We ran DFT (PBE) on gamma-CuBr (space group F-43m) and found that its electron effective mass m* is 0.12 mₑ. Experiment gives it an electron mass of 0.21 m_e (zinc blende).
We ran r2SCAN+D4 on InGa₄AlN₆ (space group R3, No. 146) and found that its electron effective mass m* is 0.19 mₑ.
When ScNbO₄ (space group Cmmm, No. 65) is calculated with LAK, the electron effective mass m* is 0.89 mₑ.
We ran DFT (PBE) on LiFeP₂O₇ (space group P2₁, No. 4) (ε = -3% along [001], all other strain components zero) (remark: not the ground state; doubtful) and found that its electron effective mass m* is 7.18 mₑ.
We ran rev-vdW-DF2 on SiC (space group P6̄m2, No. 187) (under biaxial strain of +3.6% in the (0001) plane, other dimensions fixed) and found that its electron effective mass m* is 0.36 mₑ. In experiments on unstrained SiC (α, wurtzite, P63mc), the electron mass is 0.6 m_e.
When Ge₃Si₁₁ (space group R3m, No. 160) (+1% [0001] uniaxial strain) is calculated with GFN1-xTB (tight binding), the electron effective mass m* is 0.36 mₑ.
When InScO3 (space group C2/m) is calculated with DFT (PBE), the electron effective mass m* is 0.41 mₑ.
We ran SCAN on KInF₄ (space group I4̄m2, No. 119) and found that its electron effective mass m* is 0.71 mₑ.
We ran DFT (PBEsol) on Ca₂MgH₄Sb₂O₁₀ (space group P1̄, No. 2) and found that its electron effective mass m* is 0.46 mₑ.
When Sn4S2SeTe (space group Pm) is calculated with rev-vdW-DF2, the electron effective mass m* is 0.23 mₑ.
We ran DFT (PBE) on Na₆O₂BrI (space group P4/mmm, No. 123) and found that its electron effective mass m* is 0.29 mₑ.
When Pb2ScSbO6 (space group Amm2) is calculated with r2SCAN meta-GGA, the electron effective mass m* is 0.52 mₑ.